Calculated properties

α-cristobalite SiO2(101) with 4.9 single silanols per nm², band of the torsion of OH bonded to Si (one mode per cell) at the reacting site after the step O-H* + HfCp(NMe2)3 → O-Hf(C5H5)(NMe2)2* + HNMe2, 1.6 nm² cell by r²SCAN+rVV10 (remark: the product may have lower forms) => share of the named motion in the band 70 %